First-principles data

Crystal; Case; Functional; Remark; Result
nitrided SiO2 layer on the basal faces of 4H-SiC; "C atom (bonded to 4 Si at 1.85 to 2.00 Å; 2.0 Å from the defect's centre; 1.3 Å into the 4H-SiC from the interface at the Si face (0001) of 4H-SiC) at a Si dangling bond (backed by three C) (charge -1; 0.5 Å into the 4H-SiC from the interface at the Si face (0001) of 4H-SiC) in a stack"; HSE; one small model of the interface; ground-state intrinsic atomic orbital (IAO) charge on the carbon atom -1.05 e
the gas-phase reaction CuH → Cu + H; -; a collision-limit estimate on ωB97M(2)//PBE0-D3(BJ); not checked against measurements; "maximum possible log10 k∞ at 200 °C, k∞ in s⁻¹ -14.9; maximum possible log10 k∞ at 300 °C, k∞ in s⁻¹ -9.6; maximum possible log10 k∞ at 400 °C, k∞ in s⁻¹ -5.9"